DFT results

## LaSeS in No. 8
HISS+SOC results
remark: doubtful: it includes the strain energy of another functional's geometry
energy of mixing from LaSe2 and LaS2 in the Immm structure: 17.72 meV/atom